r2SCAN with spin–orbit coupling run on Na6ZrO5 (space group I4mm) finished: r2SCAN gap with the coupling = 3.21 eV
r2SCAN with spin–orbit coupling run on LiCu2AsS4 (space group I-42m) finished: r2SCAN gap with the coupling = 0.81 eV
r2SCAN with spin–orbit coupling run on Cs₂SrBr₃Cl (space group Immm) finished: r2SCAN gap with the coupling = 4.99 eV
r2SCAN with spin–orbit coupling run on KSr2ScCl8 (space group P2/m) finished: r2SCAN gap with the coupling = 4.11 eV
r2SCAN with spin–orbit coupling run on Rb₃Tl₃PbO₈ (space group R3̄m) finished: r2SCAN gap with the coupling = 1.32 eV
r2SCAN with spin–orbit coupling run on Y₇ScO₁₂ (space group C2/c) finished: r2SCAN gap with the coupling = 4.53 eV
r2SCAN with spin–orbit coupling run on C₂H₄N₆O (space group Pnn2) finished: r2SCAN gap with the coupling = 3.89 eV
r2SCAN with spin–orbit coupling run on BaY₂S₄ (space group Cmcm) finished: r2SCAN gap with the coupling = 1.65 eV